First-principles data

rev-vdW-DF2 run on dissociation of adsorbed SiH2I into SiH2* and I* on Si-terminated t-WSi2(112) (tetragonal) (remark: this method missed its lab check; no saddle, as the path falls straight to the products) finished: E_max(proposed path) − E(adsorbed reactant) = 0.11 eV
transition-state theory on HSE06-D3(BJ)//r2SCAN+rVV10 run on β-Si3N4(0001) with surface densities of 6.0 OH/nm² and 6.0 NH/nm², etch step (*N)2(*NH)SiF + HF(g) + H2O(g) → (*N)(*NH)SiF2 + *NH + H2O(g) (HF breaking the Si-N back bond (to *N), with H2O as the proton's relay), 1.50 nm² cell (remark: r2SCAN+rVV10 missed its lab check on barriers; the surface is metastable, as it has a lower form) finished: log10 of the surface reaction rate constant in s⁻¹ at 25 °C, from the adsorbed state = -11.0, log10 of the surface reaction rate constant in s⁻¹ at 250 °C, from the adsorbed state = -1.5, log10 of the surface reaction rate constant in s⁻¹ at 600 °C, from the adsorbed state = 3.5